Simulation summary

Compound; Symmetry; Theory; Remark; Computed bandgap energy [eV]
CaNdInBr6; #163; HSE; 4f levels left out; 3.61
ScPt5Sb; #123; HSE; -; 0.00
Mn2V4O9; #15; HSE; -; 0.00
Zr6C4Sb; #63; r²SCAN; -; 0.00
Tb3SbO7; #63; HSE; 4f levels left out; 4.68
RbAsS3; #4; HSE; -; 2.73
Y2Ir2Cu; #71; r²SCAN; -; 0.00
Ag2BrCl4; #12; r²SCAN+rVV10; -; 0.00
BaCdOTe; #186; r²SCAN+rVV10; -; 2.11
Ag2SiS3; #15; HSE; -; 2.05
Cu2RhS4; #74; HSE; -; 0.00
stannite Ag2CdGeSe4; -; HSE; -; 0.87